Simulation summary

r2SCAN gives the (001) surface plane of CuAgCo in C2/m, #12 (13.5 Å film) a calculated VBM–CBM gap of 0.00 eV. r2SCAN gives Hf₆BGe₂ in P31m, #157 a density of electronic states g(E) within roughly 0.4 eV on either side of the Fermi level of 0.573 states/eV per atom. r2SCAN predicts that a S_Se center in Cu₈AgSe₆ in R3̄, #148 (1 in 12) (remark: doubtful: the cells may differ in a second way, such as a distortion that only some of them made, so their differences needn't come from the stated change) has an a-axis lattice constant of 6.774 Å, a c lattice constant of 20.78 Å, an average nearest-neighbor distance at the 6-coordinate dopant site of 2.554 Å and a change in cell volume per atom of 0.055 %. r²SCAN+rVV10 predicts that a Sb_Ta center (next to 6 C) in NbTaCN in P3m1, #156 (1 in 12) has a density of electronic states g(E) within roughly 0.4 eV on either side of the Fermi level of 0.362 states/eV per atom. PBEsol predicts that a V_Al[0] center in Al₄Sb₃P in P4̄3m, #215 (32-atom cell) (remark: doubtful: the moment doesn't fit the electron count, so bands are partly filled on this k-mesh) has a net spin magnetization integrated over the cell of 0.610 Bohr magnetons and a largest atomic spin magnetic moment of 0.051 Bohr magnetons. LDA gives the (0001) surface plane of MoV₄ in R3̄m, #166 (13.0 Å film) (remark: doubtful: it includes the strain energy of another functional's geometry) a surface energy of 3.26 J/m^2. TPSS predicts that a Hᵢ[0] center in Cu₂VNbGe₄ in P4mm, #99 (32-atom cell) has a density of electronic states g(E) within roughly 0.4 eV on either side of the Fermi level of 0.319 states/eV per atom. LDA predicts that the (010) surface plane of PdCaGe in P2₁/c, #14 (5.7 Å film) has a density of electronic states g(E) within roughly 0.2 eV on either side of the Fermi level of 0.654 states/eV per atom. r2SCAN predicts that a V_C[0] center (site 1 of 2) in CrMoC₂ in P3̄m1, #164 (32-atom cell, from the pure elements) has an E_f of 0.87 eV. r2SCAN gives a (110)-oriented film of ZnNi₂Mo (about 7 Å thick, with Cr for the outermost Mo) a net spin moment of 0.35 μB per atom. HSE06 gives FeTiK₂O₆ in P4mm, #99 a density of electronic states g(E) within roughly 0.4 eV on either side of the Fermi level of 0.091 states/eV per atom, a spin polarization P close to the Fermi level of 39.67 % and a largest atomic spin magnetic moment of 2.472 Bohr magnetons. r²SCAN+SOC gives the (100) surface plane of CuPdBaSb₂ in P4/nmm, #129 (9.3 Å film) a surface energy of 0.68 J/m^2. r2SCAN gives a Si_Ni[0] center in NiRuScSi₂ in I4̄m2, #119 (25-atom cell) an average displacement of first-nearest-neighbor atoms away from the defect site of 0.143 Å and a displacement d_max of the most displaced host atom of 0.148 Å. PBEsol gives a neutral Mo-on-Ni antisite (site 1 of 2) in D022 MoNi3 in I4/mmm (36-atom cell, Mo-rich) an E_f of 0.70 eV. HSE06 gives a Mo_Nb center (site 1 of 2) in Ni₅Nb₃Sb₅ in P1, #1 (1 in 6) a calculated largest energy gap near the Fermi level of 0.550 eV and a calculated gap between the highest occupied and lowest unoccupied levels of 0.000 eV. HSE06 predicts that the (110) surface plane of Nb₂Te₃ in P2₁/m, #11 (9.5 Å film) (remark: doubtful: this k-mesh is coarse for a metal) has an E_vac − E_CBM of 3.50 eV. PBEsol gives IrScY in Pnma, #62 (remark: without LO-TO splitting) a highest Γ-point phonon frequency of 252 cm-1. HSE06 gives a V_Ru[0] center (next to 4 Al, 2 Nb and 2 Ti) in Al₃Ru₆Nb₂Ti in I4/mmm, #139 (24-atom cell) a density of electronic states g(E) within roughly 0.4 eV on either side of the Fermi level of 0.197 states/eV per atom. LDA gives the (100) surface of Zn5SSe2Te2 in I-4m2 (8.2 Å film) an E_vac − E_CBM of 3.83 eV. r2SCAN gives the (112̄0) surface plane of AgAuMgBa in R3m, #160 (7.1 Å film) (remark: doubtful) a density of electronic states g(E) within roughly 0.2 eV on either side of the Fermi level of 0.514 states/eV per atom. LDA gives a V_Se[0] center (site 3 of 3) in W₂Ta₂S₅Se₃ in P3m1, #156 (36-atom cell) a density of electronic states g(E) within roughly 0.4 eV on either side of the Fermi level of 0.290 states/eV per atom. HSE06 gives the (112̄0) surface plane of CuCaAs in P6̄m2, #187 (8.1 Å film) a calculated VBM–CBM gap of 0.48 eV. r2SCAN gives Ni₃Rh₂ in Immm, #71 a V/N of 12.1 Å³ per atom. LDA predicts that an Ir_Ge[0] center in IrCuGeS₄ in Imma, #74 (28-atom cell, from the pure elements) (remark: doubtful: it includes the strain energy of another functional's geometry) has an E_f of 0.42 eV.